formula & system & theory & remark & +1/0 trap level above the valence band edge of amorphous Y$_2$O$_3$ [eV] \\
\hline
an O vacancy near the interface of amorphous Y2O3 on amorphous SiO2 & 4.3 Å into the amorphous SiO2 from interface 1, at a site bonded to 2 Si & HISS & one site in one model; a metastable level in HSE06; the same calculation in HSE06 missed its lab check & 0.96 \\